According to r2SCAN, the (110) surface of ThPdSn [F-43m] (14.2 Å film) has a mean nearest-neighbor separation of 2.849 Å, an extent of the slab's atomic coordinates along the surface normal of 12.07 Å and a shortest nearest-neighbor distance of 2.748 Å.
According to PBEsol, an ordered HgS₀.₅Se₀.₅(112̄0) slab [P3m1] (film 8.5 angstroms in thickness) has a mean nearest-neighbor separation of 2.525 Å, an extent of the slab's atomic coordinates along the surface normal of 7.001 Å and a shortest nearest-neighbor distance of 2.475 Å.